Calculated properties

- OSG (SiCOH) with one methyl group per Si atom (modeled as Si22C22O33H66), reaction Si-CH3 + NH3 → Si-NH2 + CH4 of one molecule with one Si-CH3 bond, at one 1.84 Å bond picked for a low product, with the attacked Si bonded to 3 O and 1 C, and the leaving C to 3 H and 1 Si at angles of 110°, 112° and 112° to the bond: r2SCAN on r2SCAN+rVV10 geometries (remark: barely checked against measurements; the glass is a bond-switching model; probably about 0.2 eV too low, to judge by coupled cluster on molecules) transition-state energy (relative to the free gas and the empty glass) 2.64 eV, activation barrier (from the molecule's lowest state beside the bond) 2.74 eV
- CuAu-ordered GaAlAs2 (space group P-4m2), H on As's site, an ordered alloy, with the pure elements as reservoirs: r2SCAN with HSE06 band edges (remark: not checked against measurements) formation energy with Fermi level in mid gap 3.41 eV, most stable charge with Fermi level in mid gap 0.00 e
- a-InGaZnO4 at a low density of 5.53 g/cm³, O atom (of a hydroxyl; neighbours Ga at 1.87 Å (which has 4 O), In at 2.22 Å (6 O); H at 0.980 Å; 0.98 Å from the defect) at interstitial H (charge +1; as a hydroxyl; nearest metals Ga at 2.4 Å, In at 2.7 Å, Ga at 2.8 Å, Zn at 2.9 Å and Ga at 2.9 Å): HSE06 ΔSCF on r2SCAN geometries (remark: a learned potential made the glass; without the cell's charged background, about 0.2 eV higher per unit of positive charge) core-level O 1s binding-energy shift (relative to its element's mean in the defect-free film) 1.78 eV
- rhombohedral LAO, vacancy–N complex (Vac(La)–N(O)), charge +2, C1 symmetry, local vibrational mode: the 3rd highest of 3 found about its light atoms: RPBE at r2SCAN's lattice (remark: its lab check passed, but had no case like this; the structure may be metastable in r2SCAN; further local modes may be missing) harmonic wavenumber 855 cm-1